Simulation summary

orthorhombic HfZrO₄ (Cmmm) by PET-OMAD-S (machine-learned potential) => energy per atom referenced to the Pban structure 32.00 meV atom⁻¹